DFT (r2SCAN) gives a Ni interstitial in trigonal YOF a dNN(Ni–O) at q = +4 of 1.96 Å, a dNN(Ni–O) at q = +3 of 1.95 Å, a dNN(Ni–O) at q = +2 of 2.16 Å, a dNN(Ni–O) at q = +1 of 1.98 Å and a dNN(Ni–O) at q = 0 of 1.95 Å.